Simulation summary

Calculations on COOH adsorbed on the Ir(211) surface precovered with 9.1 × 10^14 CO/cm² (1.09 nm² cell) with rev-vdW-DF2 yield a net QTAIM charge on the adsorbate of -0.25 e, an adsorption-induced work function change of -0.28 eV and a maximum harmonic vibrational wavenumber of the adsorbate of 3480 cm⁻¹.
Calculations on CH3 on acac-precovered Ru(10-15) (1.8 acac/nm²) (1.69 nm² cell, acac: acetylacetonate) with rev-vdW-DF2 yield a net QTAIM charge on the adsorbate of -0.27 e, an adsorption-induced work function change of 0.32 eV and a maximum harmonic vibrational wavenumber of the adsorbate of 2988 cm⁻¹.